Calculated properties

CuCrS$_2$ [R-3m, no. 166]
functional: PET-OMat-S (machine-learned potential)
bulk modulus: 76 GPa

rock-salt SnTe [Fm-3m, no. 225]
functional: vdW-DF-cx
bulk modulus: 43 GPa
experimental value: bulk modulus 43.3 GPa (cubic, single crystal, 250 K, from single-crystal elastic constants)

Sr$_3$BaHF$_7$ [Amm2, no. 38]
functional: SevenNet-0 (machine-learned potential)
bulk modulus: 55 GPa

NaHgP [P6$_3$mc, no. 186]
functional: DFT-r2SCAN
bulk modulus: 33 GPa